Calculated properties

According to r²SCAN+rVV10, CsLiPb<sub>2</sub>Br<sub>6</sub> (space group R3, no. 146) has a mean Bader basin volume (Cs) of 40.4 Å³, a mean Bader basin volume (Li) of 4.3 Å³, a mean Bader basin volume (Pb) of 25.8 Å³ and a mean Bader basin volume (Br) of 42.0 Å³.